Computed values

crystal; symmetry; theory; formation enthalpy [eV/atom]
Sc2HfRu3; P4/mmm; DFT-r2SCAN; -0.69
Cs2GdErTe4; P-3m1, #164; r2SCAN+rVV10; -1.65
Ag3HfF9; Cc, #9; DFT-r2SCAN; -2.32
CoAmO3; C2/m, #12; r2SCAN+U; -2.15
NaLi2AlF6; R3; DFT-r2SCAN; -3.44
Ag2BrCl4; C2/m, #12; r2SCAN+rVV10; -0.46
NpCo2Si2; I4/mmm; DFT-r2SCAN; -0.60
Ni9Pt2Ge; P4/mmm; DFT-r2SCAN; -0.12
Ba3GeCl2; Immm, #71; r2SCAN+rVV10; -1.82
Mg3Zn3As4; Cm; DFT-r2SCAN; -0.45
Y2ScZn2; P4/mbm; DFT-r2SCAN; -0.27
FeZr(PO4)3; Pna2_1, #33; r2SCAN+U; -2.38
NaGdTe2; R-3m; r2SCAN+rVV10; -1.55
C28H18Br4CuF2N2O2; C2, #5; r2SCAN+rVV10; -0.10
Sr6AsP2I3; C2/m, #12; r2SCAN+rVV10; -1.69
RhPt2Zn; P4/mmm, #123; DFT-r2SCAN; -0.30